Formula; Symmetry; Case; Functional; Surface energy [J/m2]
ordered InP0.4Sb0.6; Imm2, #44; (1 0 0) surface, 4.4 Å slab; PET-MAD-S 1.6 (machine-learned potential); 0.44
AlGaInSb3; Imm2, #44; (0 1 0) surface, 6.7 Å slab; PBEsol; 0.55